Simulation summary

Q: What does BLYP give for the (010) surface of IrCo2Cu2Al5 (space group C2/m) (8.0 Å film)?
A: The WF is 4.00 eV.

Q: What does r²SCAN+D3(BJ)-ATM give for a neutral O interstitial defect in K2SrThSe4 (space group P2/m) (calculated in a cell of 32 atoms)?
A: The calculated largest gap near E_F is 2.380 eV and the calculated E_LUMO − E_HOMO is 2.380 eV.

Task: estimate the r2SCAN result for a neutral Pd vacancy (12-fold site) in La2Pd5Si2 (space group P4/mmm) (36-atom cell, from the pure elements).
Answer: formation energy 1.53 eV

Q: What does optPBE-vdW give for the (110) face of Cu2SnSSe2 (space group Cmc2_1) (17.6-Å-thick slab)?
A: The E_vac − E_CBM is 5.02 eV.

Task: estimate the HISS result for Ti replacing In (site 3 of 3) in In5Al2As7 (space group I-4m2) (substituted fraction x = 1/10).
Answer: calculated E_LUMO − E_HOMO 1.446 eV, total spin moment per cell 1 Bohr magnetons and largest on-site spin moment 0.948 Bohr magnetons

Q: What does HSE06 give for the (110) face of CsAuC2 (space group P4/mmm) (6.7-Å-thick slab)?
A: The ionization energy is 5.13 eV.

Q: What does HSE06 give for the (010) face of gadolinium monosilicide (GdSi) (space group Pnma) (5.8-Å-thick slab)?
A: The magnetic moment is 3.72 Bohr magnetons per atom.

Task: estimate the PBEsol result for the (001) face of AuSn2 (space group C2/c) (6.4-Å-thick slab).
Answer: WF 4.33 eV

Task: estimate the HSE06 result for Ti2Ru3Sb2 (space group R3m).
Answer: calculated largest gap near E_F 1.107 eV and calculated E_LUMO − E_HOMO 1.107 eV

Q: What does PBEsol give for the (100) face of Sn2Ge3C (space group Imm2) (3.9-Å-thick slab)?
A: The E_vac − E_CBM is 4.04 eV.

Task: estimate the SevenNet-l3i5 (machine-learned potential) result for the neutral Ge vacancy (next to 2 Ge and 2 Pb) in PbGe3 (space group P-4m2) (32-atom host supercell, Ge-rich regime).
Answer: formation energy 0.52 eV

Task: estimate the HSE06 result for a free-standing 2D crystal of Ti2MnTe6 (space group C2/m) (1 ML) (remark: doubtful: it includes the strain energy of another functional's geometry).
Answer: formation energy per atom -0.64 eV/atom

Q: What does HSE06 give for the (010) face of NiIn2 (space group Fddd) (7.0-Å-thick slab)?
A: The electronic density of states near the Fermi level (within about 0.2 eV) is 0.414 states/eV per atom.

Task: estimate the HISS result for a neutral Zr-on-Sb antisite defect in Zr4AlC2Sb (space group P-6m2) (calculated in a cell of 32 atoms).
Answer: electronic density of states near the Fermi level (within about 0.4 eV) 0.396 states/eV per atom

Task: estimate the PBEsol result for Li replacing Pd in CaPd4Sn2 (space group I4/mcm) (substituted fraction x = 1/16).
Answer: electronic density of states near the Fermi level (within about 0.4 eV) 0.403 states/eV per atom

Q: What does HSE06 give for Ge3Te4 (space group C2/m) (remark: doubtful: it includes the strain energy of another functional's geometry)?
A: The formation energy per atom is 0.01 eV/atom.

Task: estimate the r2SCAN result for SrNiRuGe2 (space group F222).
Answer: electronic density of states near the Fermi level (within about 0.4 eV) 0.393 states/eV per atom

Q: What does HSE06 give for SrCo2N2 (space group I4/mcm)?
A: The calculated E_LUMO − E_HOMO is 0.000 eV.

Task: estimate the PBEsol result for NaAcPb2Se2S2 (space group Imm2).
Answer: mean atomic volume 27.4 Å3/atom

Q: What does PBEsol+D3(BJ) give for Sb replacing Mg in BaMgSiS4 (space group P2_1/m) (substituted fraction x = 1/4)?
A: The calculated largest gap near E_F is 1.467 eV and the calculated E_LUMO − E_HOMO is 0.474 eV.

Task: estimate the HSE06 result for Cr replacing Pb in alpha-lead(II) oxide (space group P4/nmm) (substituted fraction x = 1/16) (remark: doubtful: differences from other cells or methods may come from unequal k-meshes, smearings or other settings).
Answer: largest on-site spin moment 3.120 Bohr magnetons

Task: estimate the r²SCAN+D3(BJ)-ATM result for a neutral Li interstitial in tetragonal PdO (space group P42/mmc) (32-atom cell, O-rich).
Answer: formation energy -0.70 eV

Q: What does PBEsol give for the (11-20) face of SrPtWO6 (space group P312) (10.5-Å-thick slab) (remark: doubtful: a missing or small moment may come from starting with too little spin, or none)?
A: The WF is 5.76 eV.

Task: estimate the BEEF-vdW result for neutral interstitial Na in CsNa2P (space group Pmmn) (relative to the pure elements, supercell of 32 atoms).
Answer: formation energy 1.28 eV